Computed values

HSE06 hybrid DFT gives migration of the hafnium interstitial in corundum Al$_2$O$_3$ (net charge +4) (remark: 1 of the search's elastic bands or relaxations gave no result, which could hide a lower path; r2SCAN's value in the smaller cell, where this and the later corrections are taken, differs from the larger cell's by 0.27 eV; this method missed its lab check) a migration barrier (in all three dimensions) of 4.24 eV.

r²SCAN with HSE06 band edges predicts that the V$_{Sr}$ defect in GaCuSr$_2$O$_3$S in #129 (Wyckoff position 2c at (0.25, 0.25, 0.41), growth conditions giving the defect its lowest formation energy) (remark: further charges may be stable) has a formation energy with Fermi level in mid gap of 1.46 eV.